Computed values

Compound & Case & Method & Remark & Result \\
\hline
hydrogen-terminated silicon (111) surface with a single hydrogen atom on every outermost silicon atom & ordered monolayer of the alkene C10H20 (Si-H* + R-CH=CH2 → Si-CH2CH2R*, R = octyl), 3.13 molecules per nm², 2 per cell & rev-vdW-DF2 & - & number of gauche defects in the chains 0 per cell; average number of bonds anchoring the adsorbate to the surface 1 per molecule; mean bonding distance between carbon in the molecule and silicon in the surface 1.92 angstrom \\
the reaction 2 AlH3(N(CH3)3)(g) + Rh(CH2CHCH2)(CO)2(g) → RhAl(s) + AlH2(CH2CHCH2)(g) + 2 N(CH3)3(g) + 2 CO(g) + 2 H2(g) & - & RPBE//rev-vdW-DF2 & this method missed its lab check, putting depositions too far uphill & E_elec(products) − E_elec(reactants) -0.47 eV; reaction Gibbs energy at 200 °C with all gaseous species at partial pressures of 1 bar -3.19 eV; reaction Gibbs energy at 300 °C with all gaseous species at partial pressures of 1 bar -3.71 eV; reaction Gibbs energy at 400 °C with all gaseous species at partial pressures of 1 bar -4.22 eV \\
amorphous HfO2 surface with an OH density of 6.7 nm⁻² & reaction benzaldehyde → benzaldehyde* (bound by its C and its O), 1.19 nm² cell & r2SCAN+rVV10 & one patch of a glass that a learned potential made & d_TS(C–O) of the bond formed in the reaction 1.81 angstrom; d_TS(O–Hf) of the bond formed in the reaction 2.16 angstrom; lower bound on ν_imag of the transition state 208 1/cm; ΔZPE‡ relative to the separated reactants 0.04 eV \\
N adatom on a bare Ru(0001) slab & coverage 0.99 per nm² & RPBE & - & length of the shortest adsorbate-to-surface N-Ru bond 1.93 angstrom \\
CuAu-I GaAlAs2 & substitutional Hf impurity at the Ga site, an ordered alloy & DFT-r2SCAN & - & no. of unpaired electrons for defect charge +1 0.0; no. of unpaired electrons for defect charge 0 1; Hf local moment for q = 0 (PAW sphere) 0.44 μB \\
Si–O scission by aqueous F⁻ in borosilicate glass modeled as the Si(OH)3–OB(OH)2 cluster & 3 further explicit waters, etchant at 1 mol/L, associative path & ωB97M-V/C-PCM//B3LYP-D4 & this method missed its lab check & activation free energy at 25 °C (largest rise from the reactants or any earlier minimum) 41.2 kJ/mol; log10 of the reaction rate per bond in 1/s from the Eyring equation at 25 °C with 1 M etchant 5.6 \\
the aqueous cleavage of the Si-O bond of Si(OH)F2-OSiH3 (a cluster model of SiO2) by OH⁻ & 3 further explicit waters, etchant at 1 mol/L, associative path & ωB97M-V/SMD//B3LYP-D4 & this method missed its lab check & activation free energy at 25 °C (largest rise from the reactants or any earlier minimum) 62.2 kJ/mol; log10 of the reaction rate per bond in 1/s from the Eyring equation at 25 °C with 1 M etchant 1.9 \\
amorphous Si3N4, surface groups: 4.3 NH2/nm² + 4.3 NH/nm² & reaction N-H* + MoOF4 → N-MoOF3* + HF at a full inhibitor layer of acetylacetone (enol) (bound by Hacac + NH2* → C5H7O2* + NH3; 3.4 per nm²), less one molecule per cell,, 1.16 nm² cell, gas at 10 Pa & transition-state theory on optB88-vdW//r2SCAN+rVV10 & not checked against measurements; its edge-sharing tetrahedra may be unusually reactive; one patch of a glass that a learned potential made; the slab has a lower form; with estimated vibrations & Arrhenius activation energy of the reaction from the adsorbed state at 400 °C 1.81 eV; lg(k/s⁻¹) for the reaction starting from the adsorbed state, 400 °C -0.3; log10 of the probability of reaction per gas-surface collision at 400 °C -8.5 \\